According to HISS, a Si dangling bond (backed by three C) with added Cl near the interface of SiO2 on the polar faces of 4H-SiC (0.8 Å into the 4H-SiC from interface 1, the Si face, (0001), of 4H-SiC against SiO2) (remark: one site in one model; shallow levels aren't counted; a lower structure may be missing) has a stable charge across the gap of 4H-SiC of 0.00 e.